Calculated properties

Within r2SCAN+rVV10, HfI4 adsorbed on bare Mo(110) (coverage 0.89 per nm², intact) (remark: partly dissociated, with a bond stretched by over 18%) is found to have a shortest Hf_ads–Mo_surf bond distance of 2.73 angstrom, a shortest I_ads–Mo_surf bond distance of 2.81 angstrom and a largest change in Hf-I bond length on adsorption of 0.502 angstrom.
Within ωB97M-V//r2SCAN+rVV10, the reaction [CH3O3S]* + HfCl4 → Cl* + [CH3O3S]HfCl3 at a full inhibitor layer of methanesulfonic acid (bound by MeSO3H + OH* → CH3SO3* + H2O; 3.4 per nm²), less one molecule per cell, on a-SiO2 (4.1 OH/nm²) (1.45 nm² periodic slab model) (remark: not checked against measurements; one patch of a glass that a learned potential made; the slab has a lower form) is found to have a final-state energy with products adsorbed, relative to reactants at infinite separation of -0.93 eV.
Within LDA, a stack of α-In2Se3 (fourfold side up), α-In2Se3 (fourfold side down) and α-In2Se3 (fourfold side down) (bottom to top) in AcBbA CbBaC AbBcA stacking (sites lettered from the bottom, anions in capitals) (remark: not checked against measurements; rough, as the gap is nearly or fully closed; the LDA lacks long-range dispersion) is found to have a per-interface interlayer cohesive energy of 11.13 meV Å⁻².
Within LDA, ZnO (wurtzite), Mg content 33.3% of cation sites ((0001) thin film, in-plane biaxial strain -2%, one Zn32Mg16O48 quasirandom supercell, homogeneous ferroelectric switching along the path through the planar h-BN-like configuration) is found to have a ½ΔP on switching, c-axis component of 94.0 μC/cm².
Within scalar-relativistic r2SCAN, the isolated neutral Ag–Pt diatomic system (screened-to-unscreened ratio of the internuclear potential, for the lowest state found) (remark: not checked against measurements; lacks spin-orbit coupling, which matters here) is found to have a screening function at r = 1.1 Å of 0.00370, a screening function at r = 1.2 Å of 0.00260, a screening function at r = 1.3 Å of 0.00181, a screening function at r = 1.4 Å of 0.00124, a screening function at r = 1.5 Å of 0.000831 and a screening function at r = 1.6 Å of 0.000542.
an N vacancy with added O near the interface of Al2O3 on GaN(0001) (distance from interface 1 1.5 Å, within GaN, (0001) Ga-face in contact with Al2O3) was studied in TASK (remark: one site in one model; shallow levels aren't counted), where its thermodynamically stable charge state for E_F at the GaN valence band maximum equals 1 e and its stable charge state at the CBM of GaN equals -1 e.
Within RPBE on rescaled r2SCAN geometries, a free-standing [111] nanowire (d = 0.49 nm) of cubic Nb (niobium) [Im-3m, no. 229] (3 atoms/cell, 300 K, I ∥ wire axis) (remark: not checked against measurements; functionals differ widely on its moments) is found to have a ballistic Landauer conductance of 4.46 G₀, a G_ballistic/A of 1.79 ×10¹⁵ S/m², a ballistic conductance per area normalized to the bulk value of 0.974 and a σ/σ_bulk (same constant τ) of 0.805.
Migration of the Ni(Zn)–V(Zn) pair in B4 zinc oxide (path: the lowest for long-range travel within one plane, charge -2) was studied in r²SCAN (remark: a rival form or path lies close; the supercell may bias an open shell's anisotropy; not checked against measurements), where its lowest eigenvalue of the saddle-point elastic dipole tensor relative to the orientation-averaged ground state (positive for lattice expansion) equals -10.0 eV, its intermediate principal value of the saddle-point elastic dipole tensor relative to the orientation-averaged ground state (positive = expansive) equals -4.9 eV and its largest principal value of the saddle-point elastic dipole tensor relative to the orientationally averaged ground-state dipole tensor (positive for lattice expansion) equals -1.7 eV.